Formula  Symmetry  Case  Functional  Remark  Result
4H-SiC  P63mc  B on C's site next to interstitial F, in its lowest form at each charge  r2SCAN  not checked against measurements  lowest principal value of the force dipole tensor at defect charge q = 0 (positive when it dilates the crystal) 12.6 eV; second-largest principal component of the elastic dipole tensor for charge state 0 (positive if the defect expands the lattice) 13.8 eV; maximum eigenvalue of the elastic dipole tensor Pij for q = 0 (positive = expansive) 34.9 eV
monoclinic HfO2  -  defect pair of the O vacancy and a N-on-O substitution, in the lowest-lying minimum on its diffusion path  PBEsol  a rival form or path lies close; not checked against measurements  lowest eigenvalue of the elastic dipole tensor in charge state -1, with the Fermi level at the VBM (positive for lattice expansion) -1.8 eV; intermediate principal component of the defect elastic dipole in charge state -1, Fermi energy at the valence-band maximum, positive for a defect that expands the host 0.0 eV; maximum eigenvalue of the elastic dipole tensor Pij for q = -1 and EF = E_VBM (positive = expansive) 4.6 eV
GaN  -  defect pair of a Li-on-Ga substitution and a B-on-Ga substitution, most stable geometry for each charge state  DD-r2SCAN  not checked against measurements  lowest eigenvalue of the elastic dipole tensor in charge state -1, with the Fermi level at the VBM (positive for lattice expansion) -15.5 eV; intermediate principal component of the defect elastic dipole in charge state -1, Fermi energy at the valence-band maximum, positive for a defect that expands the host -12.5 eV; maximum eigenvalue of the elastic dipole tensor Pij for q = -1 and EF = E_VBM (positive = expansive) -11.3 eV
diamond cubic Si  Fd-3m  Au on Si's site, in its lowest form at each charge  r2SCAN  the spin is unsure  lowest principal value of the force dipole tensor at defect charge q = 0 (positive when it dilates the crystal) -5.3 eV; second-largest principal component of the elastic dipole tensor for charge state 0 (positive if the defect expands the lattice) 0.7 eV; maximum eigenvalue of the elastic dipole tensor Pij for q = 0 (positive = expansive) 8.9 eV